First-principles data

1. W-site-doped 2H-WS₂ (P63/mmc) with an atomic ratio Mo/(W + Mo) of 4.17% (7.7×10²⁰ cm⁻³), bulk layered material, ordered neutral dopants, lattice constants fixed at pristine r2SCAN+rVV10 values, SOC neglected: TASK on r2SCAN+rVV10 geometries (remark: not checked against measurements) separation above the conduction band edge of the valley at 0.25 of the way from K to H, undoped host 0.022 eV, change upon doping in the energy offset from the CBM of the conduction valley at fractional position 0.25 on the path from K to H -0.011 eV
2. 2H-WSe₂ (P63/mmc) doped on the Se site to O/(O + Se) = 6.25% (2.0×10²¹ cm⁻³), bulk layered material, ordered neutral dopants, lattice constants fixed at pristine r2SCAN+rVV10 values, SOC neglected: TASK on r2SCAN+rVV10 geometries (remark: not checked against measurements) separation above the conduction band edge of the valley at 0.25 of the way from K to H, undoped host 0.097 eV, change upon doping in the energy offset from the CBM of the conduction valley at fractional position 0.25 on the path from K to H -0.262 eV, K valley depth below the valence band maximum (undoped host) 0.222 eV, shift on doping of the K hole-valley depth below the valence band maximum 0.235 eV
3. Mo-site-doped 2H-MoSe₂ (P63/mmc) with an atomic ratio Ti/(Mo + Ti) of 4.17% (6.7×10²⁰ cm⁻³), bulk layered material, ordered neutral dopants, lattice constants fixed at pristine r2SCAN+rVV10 values, SOC neglected: r2SCAN on r2SCAN+rVV10 geometries (remark: not checked against measurements) separation above the conduction band edge of the valley at 0.25 of the way from K to H, undoped host 0.179 eV, change upon doping in the energy offset from the CBM of the conduction valley at fractional position 0.25 on the path from K to H -0.001 eV, K valley depth below the valence band maximum (undoped host) 0.323 eV, shift on doping of the K hole-valley depth below the valence band maximum -0.082 eV